Computed values

| compound | symmetry | case | method | remark | result | experiment |
|---|---|---|---|---|---|---|
| Ta7YO19 | P-6c2, no. 188 | +1% biaxial strain in the (0001) plane | HSE | - | theoretical smallest direct gap 4.813 eV | - |
| V2Cu3Pd3 | Fmmm | - | GGA-PBEsol | - | density of states within about 0.2 eV of the Fermi level 1.090 states/eV per atom; spin polarisation near the Fermi level 86.50 %; shear modulus (Hill average) 63.47 GPa; Young's modulus (Hill average) 170.4 GPa; largest spin moment on one atom 1.991 μB; Poisson's ratio (Hill average) 0.342 | - |
| ZnMg3Cd4S2Te6 | Cm, no. 8 | +4.5% shear strain between [010] and [100] | r2SCAN50 | - | theoretical smallest direct gap 3.935 eV | - |
| NdLuO2 | R-3m, no. 166 | - | SevenNet-0 (machine-learned potential) | - | elastic constant C44 57.20 GPa; Poisson's ratio (Hill average) 0.296; longitudinal speed of sound in a polycrystal 4.278 km/s; transverse speed of sound in a polycrystal 2.301 km/s; elastic Debye temperature 313.7 K | - |
| Cu2AgFe | I-4m2, no. 119 | - | MACE-MPA-0 (machine-learned potential) | - | shear modulus (Hill average) 42.06 GPa; Young's modulus (Hill average) 114.0 GPa; elastic constant C11 156.5 GPa; elastic constant C12 121.9 GPa; elastic constant C13 114.8 GPa; elastic constant C33 162.9 GPa | - |
| Lu2SiSe | R-3m, no. 166 | - | r²SCAN | - | volume 23 Å³ per atom | - |
| Rh2FeS4 | P-1, no. 2 | +2% uniaxial strain along [001], other dimensions held | GGA-PBEsol | - | density of states within about 0.4 eV of the Fermi level 0.534 states/eV per atom; largest spin moment on one atom 1.162 μB; energy relative to the unstrained cell 2.652 meV/atom; uniaxial stress, positive in tension 3.139 GPa | - |
| Al2Co3 | R-3m, no. 166 | - | r²SCAN | - | volume 13 Å³ per atom | - |
| CaGa2SSe3 | P1 | - | GGA-PBEsol | - | formation energy -1.0 eV per atom | - |
| Pd12Pt3Fe | P4/mmm, no. 123 | - | r²SCAN | - | magnetic moment 0.5 μB per atom | - |
| GaAlCu2Rh2Ru2 | P4mm, no. 99 | - | PET-OMat-S (machine-learned potential) | - | lowest optical phonon at the zone centre (negative if imaginary) 87.78 cm⁻¹ | - |
| SnMgPSb | I212121, no. 24 | - | PET-OMat-S (machine-learned potential) | without LO-TO splitting | highest zone-center phonon 309 cm⁻¹ | - |
| AlFe3Ge2 | P6/mmm, no. 191 | spins ferromagnetic | GGA-PBEsol | - | lattice constant a 4.951 Å; lattice constant c 3.925 Å; density 6.772 g/cm³; mean distance to the nearest neighbour 2.436 Å | - |
| HgAsSb | P3m1 | - | vdW-DF3-opt1 | - | shear modulus (Hill average) 15.52 GPa; Young's modulus (Hill average) 39.95 GPa; elastic constant C11 70.48 GPa; elastic constant C12 15.09 GPa; elastic constant C13 22.35 GPa; elastic constant C33 33.93 GPa | - |
| SnLa2SrO6 | R3, no. 146 | - | DD-PBE0 | - | theoretical band gap 5.6 eV | - |
| A15 AuV3 | - | +1.5% biaxial strain in the (111) plane | HSE12 | - | theoretical band gap 0.0 eV | unstrained AuV3 (A15, Pm-3n): band gap 0 eV (a metal, no gap) |